Computed values

the Σ5 (310)[001] symmetric tilt CSL boundary in L1₂ Al3Sc with Al substituted by P (A = 1.06 nm² per solute) was studied in r²SCAN (remark: not checked against measurements), where its Rice-Wang change in work of separation per solute atom, solute at its most stable site on either fracture surface (negative if embrittling) equals -0.74 eV, its work of separation with solute minus that without, per area (solute at the most stable site of either fracture surface) equals -0.11 J/m2 and its segregation energy at the free surface for the solute in its preferred site on either fracture surface, zero at a substitutional site in bulk Al3Sc (negative = segregates) equals -1.82 eV.
Mo replacing Si in beta-carborundum (lowest-energy configuration for each charge state) was studied in DD-r²SCAN (remark: not checked against measurements), where its one third of the trace of the isotropic elastic dipole tensor, Tr(P)/3, in the +2 charge state with the Fermi energy at the valence-band edge (positive if the defect expands the lattice) equals 7.3 eV.
An O atom (bonded to 2 Si at 1.63 to 1.64 Å with an angle of 124°; 1.7 Å into the amorphous SiO2 from the SiO2/HfO2 interface nearest the channel's lower face) in a stack of film of HfO2 on SiO2-covered Si(001) was studied in HSE06 ΔSCF (remark: atoms' shifts narrowly missed their lab check; one small model of the interface), where its O 1s XPS chemical shift referenced to the mean line in the interior of the amorphous SiO2 above the channel equals 0.32 eV.
Si/Ti-terminated Ti5Si3(0001) with one Ti atom 3.8 Å below the surface replaced by Cl was studied in rev-vdW-DF2 (remark: this method missed its lab check on pure metals), where its energy to replace one titanium atom with chlorine, referred to gaseous HCl less half a molecule of H2 and to solid titanium equals 4.27 eV.
Within optB86b-vdW, a 5-layer stack of BN in Ab Bc Ca Ac Cb stacking (sites labeled bottom to top, uppercase for anions and lowercase for cations) (remark: not checked against measurements) is found to have a lattice const. (fixed to the 1L value) of 2.510 Å, an interlayer binding energy per interface of 25.48 meV Å⁻², an electrostatic potential jump from the vacuum below to the vacuum above of 432.7 mV and an out-of-plane 2D polarization (positive upward) of 3.831 pC/m.
the aq. reaction producing H2O + SiH(OH)(GeH3)2 from H2O2 + SiH2(GeH3)2 (undissociated species, c = 1 mol/L, pure H2O as implicit solvent only) was studied in ωB97M-V/SMD//B3LYP-D4 (remark: checked against only a few measurements), where its ΔG_rxn at 25 °C equals -401.6 kJ/mol and its electronic reaction energy equals -418.6 kJ/mol.
a polar o-phase (Pca21) Hf0.5Zr0.5O2 (101) film with 8 layers of metal ions and vacuum on both sides (c-axis polarization, alternating hafnium and zirconium planes, uptake of 1 NH2⁻ per 37 Å² on the positive face and as many H⁺ on the negative face) was studied in one-shot HSE06 on r²SCAN+rVV10 orbitals and geometries (remark: not checked against measurements; sensitive to the arrangement of H; the k-mesh can miss a band edge), where its Eea relative to the bulk conduction-band edge (positively polarised face) equals 1.54 eV and its electron affinity χ of the negatively poled surface, referenced to the bulk conduction band minimum equals 1.12 eV.
Within RPBE ΔSCF on r²SCAN+rVV10 geometries, an O atom (bonded to C, and to Ti of the surface) of intact adsorbed butanal on pristine TiN (100) facet (coverage = 0.86/nm2) (remark: its lab check passed, but had no case like this) is found to have an O 1s core-level binding energy (CLBE, Fermi-level reference, aligned to one measured peak) of 530.49 eV.
Within HSE06 on r²SCAN geometries, an O atom (bonded to 1 In, 1 Ga and 2 Zn; 3.52 Å from the defect) at an O vacancy (charge +2; the missing O was bonded to 3 In and 1 Ga; nearest metals In at 2.0 Å, In at 2.4 Å, In at 2.7 Å, Ga at 2.9 Å and In at 3.2 Å) in amorphous oxide with a metal composition of In:Ga:Zn = 4:2:3 (remark: such values missed their lab check; a learned potential made the glass) is found to have a nuclear quadrupole coupling constant C_Q of ¹⁷O of -2.83 MHz.
antipolar orthorhombic (Pbca) HfO2 with Sr on 3.12% of the cation sites and compensating vacancies on 1.56% of the O sites (clamped to the polar phase's (111) plane at 0% biaxial strain, in its own lowest orientation, one quasi-random Hf31SrO63 cell) was studied in r²SCAN (remark: not checked against measurements), where its shortest axis of the pseudocubic unit cell equals 5.027 Å, its intermediate axis length of the pseudocubic unit cell equals 5.088 Å and its max(apc, bpc, cpc) equals 5.252 Å.
gaseous InH2Me (name: dihydrido(methyl)indium) was studied in ωB97M-V//ωB97X-D3(BJ) (remark: not checked against measurements), where its vertical ionization potential equals 9.82 eV, its AIE equals 8.72 eV, its vertical EA equals 0.02 eV, its adiabatic EA equals 0.38 eV and its vertical electron detachment energy of the anion equals 1.03 eV.
Within RPBE on r²SCAN geometries, tin interstitial in amorphous Ti37Al27C36 (geometry-optimized from the largest cavities, site average) (remark: not checked against measurements; a learned potential made the glass) is found to have a heat of solution relative to bulk Sn of 1.38 eV.
Within RPBE//rev-vdW-DF2, the elementary step CH3CH2CH3* + * → CH3CH2CH2* + H* on C54-TiSi2(111) with Si termination (remark: the reactant is unbound in this method, so this means little) is found to have a reaction barrier measured from the adsorbed reactant of 1.68 eV.
Within ωB97M-V//ωB97X-D3(BJ), gaseous AsH2Br (name: bromoarsine) is found to have an energy of the optimised cation relative to the vertically ionised molecule of -0.32 eV.
RuCp2 adsorbed on bare Mo(110) (coverage 0.89 per nm², intact) was studied in rev-vdW-DF2 (remark: the same calculation in r2SCAN+rVV10 missed its lab check; partly dissociated, with a bond stretched by over 18%), where its adsorption energy (negative if bound) equals -3.59 eV.
An O vacancy defect neighboring a Zn vacancy defect in zincite (zinc monoxide) (charge +1, spin 1/2, about C1 symmetry, nucleus: Zn with 4 O at 1.93 to 2.00 Å, 2.0 Å from the atom with the most spin, the higher in isotropic coupling's size of 2 such) was studied in PBEsol on HSE06 geometries (remark: the isotropic part lacks core polarization), where its ⁶⁷Zn Fermi contact parameter a equals -13.0 MHz and its axial hyperfine parameter b(⁶⁷Zn) (where A∥ = a + 2b) equals 2.51 MHz.
Si-Cl cleavage in Si(SiH3)3-Cl by F⁻ (halogen-etched Si cluster model, aqueous) (extra explicit waters: 3, etchant: 1 M, mechanism: associative) was studied in DLPNO-CCSD(T)/CBS//B3LYP-D4 plus ωB97M-V/SMD solvation (remark: this method missed its lab check), where its Gibbs free energy of the reactant complex relative to the separated reactants at 25 °C equals 37.7 kJ/mol, its Gibbs free energy of the intermediate (adduct) relative to the separated reactants at 25 °C equals -16.0 kJ/mol and its Gibbs energy ΔG of the post-reactive complex relative to the reactants at infinite separation (25 °C) equals -29.2 kJ/mol.
the loss of H⁺ from [VO(C2HO4)(OH)(H2O)2]⁺ to give [VO(C2O4)(OH)(H2O)2] in water (ligand, in any protonation state: oxalate) was studied in ωB97M-V/C-PCM//B3LYP-D4 with no outer waters and a literature proton hydration energy (remark: the same calculation in ωB97M-V/SMD missed its lab check), where its pKa (25 °C) equals -14.6.
Within r²SCAN+rVV10, initially clean Ge(100)-p(2×2) with buckled dimers after adsorption of 1.6 HCl molecules per nm² (1.28 nm² slab cell) is found to have a mean Bader charge of added Cl bonded to 1 Ge of -0.56 e and a mean Cl-Ge bond length for added Cl bonded to 1 Ge of 2.185 Å.
Within r²SCAN-D4//ωB97X-D3(BJ), the gas-phase ion-pair formation e⁻ + SnHEt → SnH⁻ + C2H5⁺ + e⁻ (remark: not checked against measurements) is found to have a thermodynamic threshold energy at 0 K of 8.86 eV.
The reaction Ru(chd)(CO)3 → Ru(chd)(CO)2* + CO* (Ru(chd)(CO)3 = tricarbonyl(1,3-cyclohexadiene)ruthenium) at a full inhibitor layer of acetic acid (bound by AcOH → C2H3O2* + ½ H2; 7.6 per nm²) on bare (0001) face of ruthenium (1.57 nm² surface unit cell, gas-phase pressure of 10 Pa) was studied in transition-state theory on optB88-vdW//r²SCAN+rVV10 (remark: not checked against measurements; a surface atom is drawn up, over an unknown barrier; from a constrained structure, not a true saddle; the final products' energy is unknown; the inhibitors move aside, over an unknown barrier; the top may be a constrained point on the way into the layer; with estimated vibrations), where its common logarithm of the net per-site reaction rate in s⁻¹ at 150 °C, competition from other reactions ignored equals -42.8, its common logarithm of the net per-site reaction rate in s⁻¹ at 250 °C, competition from other reactions ignored equals -35.4 and its common logarithm of the net per-site reaction rate in s⁻¹ at 350 °C, competition from other reactions ignored equals -30.3.
the gas-phase reaction V(NMe2)4 + NH3 → V(NH2)(NMe2)3 + HNMe2 was studied in ωB97M(2)//PBE0-D3(BJ) (remark: not checked against measurements; the barrier from the reactants' complex may be much higher), where its ΔH^‡ at 298 K for one step, referenced to isolated reactants equals 64.0 kJ/mol.
Within r²SCAN, NaCl-type AlN with 8.33% Zn and 4.17% Ta substitution on the cation sublattice (unstressed, disorder represented by a single Al42Zn4Ta2N48 quasirandom cell) (remark: the same calculation in r2SCAN+rVV10 missed its lab check) is found to have an energy relative to the wurtzite-type (B4) structure of 376.3 meV per formula unit.
Within r²SCAN, an O atom (bonded to 3 In; 3.06 Å from the defect) at an O vacancy (charge 0; the missing O was bonded to 1 In, 1 Ga and 2 Zn; nearest metals Ga at 1.6 Å, In at 1.7 Å, Zn at 2.4 Å, Zn at 2.5 Å and Zn at 3.5 Å) in amorphous oxide with a metal composition of In:Ga:Zn = 4:1:1 (remark: not checked against measurements; a learned potential made the glass; with the core hole its sign may differ) is found to have an O 1s binding energy shift without final-state effects, relative to the O average in the defect-free film of -0.24 eV and an initial-state O 1s core-level binding energy shift relative to the same atom in the defect-free structure of 0.15 eV.